According to DFT (r2SCAN), monoclinic CuAuSi2 (P2/m) has a N_3d(EF) of Cu in states/(eV·Cu atom) of 0.046, a N_5d(EF) of Au in states/(eV·Au atom) of 0.029 and a N_3p(EF) of Si in states/(eV·Si atom) of 0.12.
At the DFT (r2SCAN) level, Sc2MgNi2 (Immm) shows a N_3d(EF) of Sc in states/(eV·Sc atom) of 0.92 and a N_3d(EF) of Ni in states/(eV·Ni atom) of 0.32.
According to DFT (r2SCAN), tetragonal Sr2RhZn3Ge4 (P-4m2) has a N_4d(EF) of Sr in states/(eV·Sr atom) of 0.42, a N_4d(EF) of Rh in states/(eV·Rh atom) of 1.00, a N_3d(EF) of Zn in states/(eV·Zn atom) of 0.018, a N_4s(EF) of Ge in states/(eV·Ge atom) of 0.069 and a N_4p(EF) of Ge in states/(eV·Ge atom) of 0.47.
At the DFT (r2SCAN) level, monoclinic YIr6B5 (C2/m) shows a N_4d(EF) of Y in states/(eV·Y atom) of 0.35, a N_5d(EF) of Ir in states/(eV·Ir atom) of 0.23 and a N_2p(EF) of B in states/(eV·B atom) of 0.10.
At the DFT (r2SCAN) level, V6C3N (R3) shows a N_3d(EF) of V in states/(eV·V atom) of 1.06, a N_2p(EF) of C in states/(eV·C atom) of 0.12 and a N_2p(EF) of N in states/(eV·N atom) of 0.11.
According to DFT (r2SCAN), cubic Ti2CrCo (Fm-3m) has a N_3d(EF) of Ti in states/(eV·Ti atom) of 0.93, a N_3d(EF) of Cr in states/(eV·Cr atom) of 1.01 and a N_3d(EF) of Co in states/(eV·Co atom) of 0.55.
At the DFT (r2SCAN) level, Ca3Ag2Au9 (Immm) shows a N_3d(EF) of Ca in states/(eV·Ca atom) of 0.21, a N_4d(EF) of Ag in states/(eV·Ag atom) of 0.035 and a N_5d(EF) of Au in states/(eV·Au atom) of 0.053.
At the DFT (r2SCAN) level, MgNi3Rh3P4 (P-6m2) shows a N_3d(EF) of Ni in states/(eV·Ni atom) of 0.42, a N_4d(EF) of Rh in states/(eV·Rh atom) of 0.45 and a N_3p(EF) of P in states/(eV·P atom) of 0.33.